Computed values

We ran r2SCAN+rVV10 on a monoclinic Ni2PtS6(20-1) slab (space group C2/m, #12) (terminated by 3 S over Ni2Pt, from the bulk band edges) and found that its IP is 5.8 eV.
When a trigonal LaCrTeO6(0001) slab (space group P-31c, #163) (terminated by half a layer of La over 3 O, from the bulk band edges) is calculated with r2SCAN+U, the IP is 3.9 eV.
We ran hybrid DFT (HSE06) on the (1-10) surface of C2H6K3O8P (space group P-1) (ending in H (out of HO) over half a plane of H2O2, O (out of HO), H (out of HO), K, half a plane of H2O2, KH, O (out of HO) and O, from the bulk band edges) and found that its IP is 6.4 eV.
We ran hybrid DFT (HSE06) on a triclinic SrSe2O5(010) slab (space group P-1, #2) (terminated by O over O and O, from the bulk band edges) and found that its IP is 8.1 eV.
When the (011) surface of Li2Sn(OH)6 (space group P21/c) (ending in half a plane of H over Li, from the bulk band edges) is calculated with DFT (r2SCAN), the IP is 6.5 eV.
We ran hybrid DFT (HSE06) on the (001) surface of C12H12HoNaO12 (space group C2221) (ending in 2 H (out of CH2) over O, O, O, C (out of CH2) and H, from the bulk band edges) (remark: 4f levels left out) and found that its IP is 6.8 eV.
When a triclinic CoSb2S2O4F12(010) slab (space group P-1, #2) (terminated by F over F and S, from the bulk band edges) is calculated with hybrid DFT (HSE06), the IP is 8.9 eV.
We ran hybrid DFT (HSE06) on the (100) surface of Y(SeO3)F (space group P21/m) (ending in F over Se, from the bulk band edges) and found that its IP is 8.1 eV.
When an orthorhombic MgZnPtO4(110) slab (space group Imma, #74) (terminated by half a layer of Zn over 2 O, from the bulk band edges) is calculated with hybrid DFT (HSE06), the IP is 6.3 eV.
We ran hybrid DFT (HSE06) on a triclinic CuV3O8(001) slab (space group P-1, #2) (terminated by Cu over O, from the bulk band edges) and found that its IP is 7.6 eV.
When an orthorhombic BaHfS3(100) slab (space group Pnma, #62) (terminated by 2 S over Ba, from the bulk band edges) is calculated with DFT (r2SCAN), the IP is 6.4 eV.
We ran hybrid DFT (HSE06) on a hexagonal Al2(SeO3)3(10-11) slab (space group P6_3/m, #176) (terminated by half a layer of O over Se, from the bulk band edges) and found that its IP is 8.1 eV.
When a monoclinic ordered CuBSe0.5S1.5(11-1) slab (space group C2, #5) (terminated by S over B, from the bulk band edges) is calculated with DFT (r2SCAN), the IP is 5.2 eV.
When a rhombohedral Ba3(BO3)2(10-11) slab (space group R-3c, #167) (terminated by O over BaBO, from the bulk band edges) is calculated with hybrid DFT (HSE06), the IP is 4.8 eV.
We ran hybrid DFT (HSE06) on a trigonal Mg2CdO3(10-12) slab (space group P-3m1, #164) (terminated by Mg2CdO3 over Mg2CdO3, from the bulk band edges) and found that its IP is 5.8 eV.
We ran hybrid DFT (HSE06) on a spinel Y2ZnSe4(111) slab (terminated by half a layer of Y over Zn, from the bulk band edges) and found that its IP is 4.9 eV.